Simulation summary

Formula & Space group & System & Method & Remark & Result \\
\hline
NbVS6 & Pm, No. 6 & double counting: fixed, bands: pbesol, kelvin: 600 & PBEsol+DMFT at 600 K with a fixed double counting, paramagnetic & - & band gap of the paramagnetic state from DMFT 0.0 eV; largest dynamically screened local magnetic moment along a single axis in the paramagnetic phase (DMFT) 1.20 μB; largest single-axis instantaneous local moment from dynamical mean-field theory 1.96 μB \\
GeO2 & Fd-3m, No. 227 & - & a fit to the RPA's screening (on r²SCAN's bands) & - & inverse screening length μ 1.46 Å⁻¹ \\
Fe5Si3 & Pbam, No. 55 & (2 0 1) surface & r2SCAN & - & work function Φ 4.72 eV \\
Ba3YN3 & Cmc21, No. 36 & - & r²SCAN+rVV10 & - & computed Eg (direct) 1.83 eV \\
In3NbS6 & Imm2, No. 44 & - & r²SCAN+rVV10 & - & mass per unit volume 4.63 g cm⁻³; formation energy ΔEcp relative to the most competing phases 29 meV atom⁻¹; cohesive energy (E_coh) 4.21 eV per atom \\
Mg2SnO4 & I4/mmm, No. 139 & - & r²SCAN+rVV10 & - & formation energy -2.45 eV per atom \\
Y2ZnGeO6 & Ibca, No. 73 & - & r2SCAN & - & magnetization M 0.00 μB per atom \\
ordered Hg0.25Zn0.75Se & I-42m, No. 121 & - & r²SCAN+rVV10 & - & modulus of rigidity 24 GPa; Young's modulus of elasticity 65 GPa \\
Co2NbSi & Cmc21, No. 36 & - & r2SCAN & - & formation energy -0.47 eV per atom \\
CoZn2In & P21, No. 4 & - & r2SCAN & - & maximum local moment m_max 1.78 μB; volume magnetization μ0M 0.28 T; magnitude of the spin polarization at the Fermi level 23 %; min(E_non-FM) − EFM 4 meV per magnetic atom \\
BiCd2Mn2InTe4 & Imm2 & - & HSE06 & - & computed band-gap energy 1.16 eV \\
LaMnHfO5 & Pbam, No. 55 & - & r²SCAN+U & - & formation energy -3.28 eV per atom \\
Sc2SeS2 & C2/m & - & r2SCAN & - & cell volume per atom 22.3 Å³ per atom \\
ThZr5Ni2 & Amm2, No. 38 & - & PBEsol & - & mass per unit volume 8.27 g cm⁻³; formation energy ΔEcp relative to the most competing phases 42 meV atom⁻¹; D(EF) 1.28 per eV per atom \\
Pb2InGaTe5 & Pbca, No. 61 & - & r²SCAN+rVV10 & - & mass per unit volume 6.48 g cm⁻³; formation energy ΔEcp relative to the most competing phases 73 meV atom⁻¹; cohesive energy (E_coh) 3.08 eV per atom \\
MgBePN3 & Cc, No. 9 & - & r2SCAN & - & compression modulus 190 GPa \\
Sr3Sn2S7 & Pbam, No. 55 & - & r²SCAN+rVV10 & - & modulus of rigidity 29 GPa; Young's modulus of elasticity 73 GPa \\
Mn8Ge & I4/mmm, No. 139 & (2 1 1) surface & r2SCAN & - & work function Φ 3.86 eV \\
Pa2GeS & P63/mmc, No. 194 & - & r2SCAN & - & modulus of rigidity 34 GPa; Young's modulus of elasticity 94 GPa \\
Sc3Ti4N8 & C2/m, No. 12 & - & r2SCAN & - & formation energy -1.90 eV per atom \\
La2NbAg & P21/c, No. 14 & - & r2SCAN & - & mass per unit volume 7.16 g cm⁻³; formation energy ΔEcp relative to the most competing phases 47 meV atom⁻¹; cohesive energy (E_coh) 4.38 eV per atom; D(EF) 1.00 per eV per atom \\
NdCo2Ge2 & I4/mmm, No. 139 & - & r2SCAN & 4f moments left out & maximum local moment m_max 1.09 μB; volume magnetization μ0M 0.00 T; magnitude of the spin polarization at the Fermi level 0.00 %; min(E_non-FM) − EFM -63 meV per magnetic atom \\
K2BaMgI6 & Cmc21, No. 36 & - & r2SCAN & - & mass per unit volume 3.56 g cm⁻³; formation energy ΔEcp relative to the most competing phases 16 meV atom⁻¹; cohesive energy (E_coh) 2.96 eV per atom \\
Y2Ni2S5 & R3, No. 146 & - & r²SCAN+rVV10 & - & cell volume per atom 20.4 Å³ per atom \\